Calculated properties

Al(N(CH3)2)3 adsorbed on Al/Sc-terminated Al3Sc(111) precovered with 15.3 Al per nm² (periodic surface cell of 2.03 square nanometres) was studied in rev-vdW-DF2 (remark: this method missed its lab check on clean surfaces; the surface itself rearranges), where its E_ads (negative if bound) equals -2.61 eV and its E_ads − E_ads(clean surface), positive if weaker equals -0.57 eV.